According to PBE, FeNiB2(010) surface (Amm2, #38) (7.3 Å thick film) has a net spin moment of 0.34 Bohr magnetons per atom.
According to LDA, a (110) film of KNaH2 (about 10 Å thick ({100} on the underlying cubic axes)) has an IP of 3.90 eV.